| Compound | Symmetry | System | Theory | Calculated band gap [eV] |
|---|---|---|---|---|
| Ca2Cu3O5 | Cmmm | - | HISS | 0.00 |
| tetragonal Cu2BeBr4 | I-42m | (100) face, 5.6 Å thick film | sX-LDA | 4.50 |
| rhombohedral AlCu6 | R-3m | (11-20) face, 6.5 Å thick film | r2SCAN+D3(BJ)-ATM | 0.00 |
| rhombohedral ZnHg2MgS4 | R3m | (11-20) face, 6.0 Å thick film | hybrid DFT (HSE06) | 2.64 |
| RhNb | - | (101) surface slab, around 11 angstroms thick, outermost niobium swapped out for vanadium | hybrid DFT (HSE06) | 0.00 |
| hexagonal AlGa2Zr6 | P-62m | (10-10) face, 19.5 Å thick film | DFT (r2SCAN) | 0.00 |
| tetragonal GaZn3Ca | I4mm | (100) face, 8.3 Å thick film | HISS | 0.00 |
| triclinic Al2GaIn3AsSb5 | P1 | - | hybrid DFT (HSE06) | 0.91 |
| In2Ga3PSb4 | R3m | (11-20) surface, 8.7 Å film | HSE12s+SOC | 1.23 |
| tetragonal Bi2Hg4KAs | P4/mmm | - | MGGAC | 0.00 |
| monoclinic TlNa2As | P2_1/m | (010) face, 9.1 Å thick film | hybrid DFT (HSE06) | 0.69 |
| tetragonal NiRh8 | I4/mmm | (001) face, 5.6 Å thick film | HISS | 0.00 |
| tetragonal AuCsC2 | P4/mmm | (110) face, 16.7 Å thick film | HSEsol | 2.65 |
| orthorhombic Mo4W2Nb | Fmmm | (110) face, 5.1 Å thick film | r2SCAN+SOC | 0.00 |
| rhombohedral ScYLa2O6 | R3 | - | hybrid DFT (HSE06) | 5.63 |
| trigonal AlSiO3 | P-31m | - | DFT-LDA | 5.16 |
| tetragonal Fe4Mn | I4/mmm | - | r2SCAN-L | 0.00 |
| CaNiAgGe | P4/nmm | (100) surface, 3.9 Å film | DFT (PBEsol) | 0.00 |
| hexagonal Al3Ni2IrY3 | P-62m | - | hybrid DFT (HSE06) | 0.00 |
| barite-type TlO4Cl | - | (001) face, 11.2 Å thick film | optB86b-vdW | 4.68 |
| β1-UK2F6 | - | (10-10) face, 11.3 Å thick film | HISS | 5.27 |
| rhombohedral In2Cd2O5 | R3m | (11-20) face, 5.3 Å thick film | HSEsol+SOC | 1.81 |
| Ga5P2AsSb2 | Imm2 | - | HISS | 1.24 |
| Rb2NaIrCl6 | P-3m1 | - | hybrid DFT (HSE06) | 3.68 |
| monoclinic Sc3TeSe | P2_1/m | (010) face, 3.9 Å thick film | hybrid DFT (HSE06) | 0.00 |
| orthorhombic NiLaGe2 | Pnma | (110) face, 9.0 Å thick film | hybrid DFT (HSE06) | 0.00 |
| orthorhombic FeGeOS | P2_12_12_1 | - | DFT (r2SCAN) | 0.00 |
| cubic Os3CoV4 | Im-3m | - | OFR2 | 0.00 |
| tetragonal SnLaMg | P4/nmm | (100) face, 13.8 Å thick film | r2SCAN+SOC | 0.00 |
| InCaN | - | (100) surface slab, slab thickness of about 11 Å, surface indexed in the ordered cell | DFT (r2SCAN) | 0.00 |
| cubic Ni6Sc2B | Fm-3m | (111) face, 17.3 Å thick film | v2-sregTM | 0.00 |
| thenardite-type Cd2SiO4 | - | - | GW (G0W0 from r2SCAN) | 3.31 |